MnFe3Au8Zn4 (Pm-3m); DFT-PBEsol; E_mix (ref. MnAu2Zn and FeAu2Zn, both Fm-3m): -4.977 meV atom⁻¹